Q: What does r2SCAN+rVV10 give for a single Ir adatom on W(110) under 3% of biaxial tension?
A: The shortest distance to an W atom at the most stable adsorption site is 2.44 Å, the adatom z coordinate at its ground-state site, with the clean surface's topmost atom at z = 0 is 1.74 Å, the atoms-in-molecules (AIM) charge at the lowest-energy site is -0.94 e and the adatom spin moment magnitude (Hirshfeld) at the preferred adsorption site is 0.00 μ_B.